Calculated properties

Compound  System  Functional  Remark  ΔE_co-ads of the two molecules prior to reaction (negative means binding) [eV]  Energy of reaction between the separated reactants and the separated products [eV]  Energy of reaction from the isolated reactants to the adsorbed products, without desorption [eV]  Desorption energy (E_des) of both product molecules [eV]
amorphous SiO₂ with a surface OH concentration of 4.1 × 10¹⁴ cm⁻²  etch step (*O)3Si(OH) + HF(g) + H2O(g) → (*O)3SiF + H2O(g) + H2O(g) (HF replacing OH, with H2O as the proton's relay), one Si at the site coordinated before the step to O at 1.59, 1.61, 1.64 and 1.65 Å, 1.45 nm² simulation cell  rev-vdW-DF2//r²SCAN+rVV10  not checked against measurements; one patch of a glass that a learned potential made; one site of one small amorphous model; the surface is metastable, as it has a lower form  -1.32  -0.24  -0.77  0.53